Simulation summary

With r²SCAN, we obtain for B substituting for Ni in amorphous Ni₅₀Zr₅₀ (sample mean, one value per site) (remark: this method missed its lab check; a learned potential made the glass; only 2 sites gave a value; sites were chosen for an easy hop of the host's atom) an Ea(vacancy hop) − Ea(Ni self-hop), from barrier difference minus vacancy binding of 0.53 eV.